Simulation summary

Ta2Ni5 [No. 72]
functional: DFT-r2SCAN
⟨q_Bader⟩(Ta): 1.36 e
⟨q_Bader⟩(Ni): -0.54 e

ScNiRuZn [No. 47]
functional: DFT-r2SCAN
⟨q_Bader⟩(Sc): 1.49 e
⟨q_Bader⟩(Ni): -0.57 e
⟨q_Bader⟩(Ru): -0.94 e
⟨q_Bader⟩(Zn): 0.03 e

MnH2Cl2 [No. 12]
functional: r2SCAN+U+rVV10
⟨q_Bader⟩(Mn): 1.45 e
⟨q_Bader⟩(H): 0.00 e
⟨q_Bader⟩(Cl): -0.72 e

Rb3Li2UBr9 [P-3m1]
functional: r2SCAN+U
⟨q_Bader⟩(Rb): 0.89 e
⟨q_Bader⟩(Li): 0.91 e
⟨q_Bader⟩(U): 2.24 e
⟨q_Bader⟩(Br): -0.75 e

Mg3MnCl8 [No. 166]
functional: r2SCAN+U+rVV10
⟨q_Bader⟩(Mg): 1.74 e
⟨q_Bader⟩(Mn): 1.45 e
⟨q_Bader⟩(Cl): -0.83 e

Cr2NiIr9 [No. 123]
functional: DFT-r2SCAN
⟨q_Bader⟩(Cr): 1.15 e
⟨q_Bader⟩(Ni): 0.38 e
⟨q_Bader⟩(Ir): -0.30 e

Hf2CoAl8 [No. 123]
functional: DFT-r2SCAN
⟨q_Bader⟩(Hf): 0.80 e
⟨q_Bader⟩(Co): -4.13 e
⟨q_Bader⟩(Al): 0.32 e

NiCoRhO4 [No. 91]
functional: r2SCAN+U
⟨q_Bader⟩(Ni): 1.35 e
⟨q_Bader⟩(Co): 1.42 e
⟨q_Bader⟩(Rh): 1.55 e
⟨q_Bader⟩(O): -1.08 e

bcc Ta
functional: DFT-r2SCAN
⟨q_Bader⟩(Ta): 0.00 e

Ca2FeIr3Ga4 [No. 115]
functional: DFT-r2SCAN
⟨q_Bader⟩(Ca): 1.42 e
⟨q_Bader⟩(Fe): 0.28 e
⟨q_Bader⟩(Ir): -1.44 e
⟨q_Bader⟩(Ga): 0.30 e

FeCo2RhN [No. 123]
functional: DFT-r2SCAN
⟨q_Bader⟩(Fe): 0.88 e
⟨q_Bader⟩(Co): 0.56 e
⟨q_Bader⟩(Rh): -0.56 e
⟨q_Bader⟩(N): -1.43 e

ordered Ba0.5Ca0.5Ag [No. 123]
functional: DFT-r2SCAN
⟨q_Bader⟩(Ba): 1.09 e
⟨q_Bader⟩(Ca): 1.35 e
⟨q_Bader⟩(Ag): -1.22 e